Computed values

Pd8B3C (P422), lattice parameters set to Co8B3C values / DFT (PBEsol) / density of states within about 0.4 eV of the Fermi level: 0.309 states/eV per atom